Calculated properties

* tetragonal AlPb [P4/mmm]: EAM (force field) (remark: doubtful: the cell and its end members may not have kept one structure) energy of mixing from Pb and Al in the Fm-3m structure 234.5 meV/atom
* cubic Al3Pb [Pm-3m]: EAM (force field) (remark: doubtful: the cell and its end members may not have kept one structure) energy of mixing from Pb and Al in the Fm-3m structure 225.1 meV/atom